Si(100)-(2×1) surface with every surface dimer terminated by one Cl per atom, etch step (*Si)SiCl3 + Cl(g) → *Si• + SiCl4(g) (Cl• breaking the last Si-Si back bond; once the site has reacted with 2 Cl2; Ge in place of one of the site's Si neighbours), 1.18 nm^2 surface supercell
functional: transition-state theory on HSE06-D3(BJ)//r²SCAN+rVV10 with a ωB97M-V cluster correction
remark: r2SCAN+rVV10 missed its lab check on barriers; a lower path may exist; includes the strain of a crowded layer; semilocal DFT tends to lower or remove radicals' barriers; without the halogen atom's spin-orbit coupling
common logarithm of the reaction frequency per free site in s⁻¹ at 25 °C, gas supplied at 1 Torr: -3.5
common logarithm of the reaction frequency per free site in s⁻¹ at 250 °C, gas supplied at 1 Torr: -0.1
common logarithm of the reaction frequency per free site in s⁻¹ at 600 °C, gas supplied at 1 Torr: 1.8